Calculated properties

compound & symmetry & theory & mean distance from Ga to its 6 nearest neighbours [Å] \\
\hline
monoclinic GaAlO3 & C2/m & DFT (PBEsol) & 2.001 \\